Formula & Space group & Functional & Result \\
\hline
F$_6$InIr & C2/m & r2SCAN+rVV10 & shear modulus 23.1 GPa; elastic modulus (E) 60.7 GPa; negative ratio of transverse to axial strain 0.31; mass per unit volume 6.68 g/cc; hydrostatic bulk modulus 39.4 GPa; universal anisotropy 16 \\
Ag7In4Ga & C2/m & r2SCAN & real part ε$_1$ of the complex permittivity for 633 nm light -19; imaginary part of the dielectric function at 633 nm 23 \\